Simulation summary

[Mg(C2H3O2)(OH)(H2O)4]⁰(aq) (octahedral, singlet, ligand bound by 1 carboxyl O; ligand, in any protonation state: acetate) was studied in B3LYP-D4/C-PCM with no outer waters, where its bond length from Mg to the ligand's carboxyl O equals 2.078 Å, its bond length from Mg to hydroxide equals 1.964 Å, its shortest bond length from Mg to water equals 2.132 Å and its longest bond length from Mg to water equals 2.169 Å.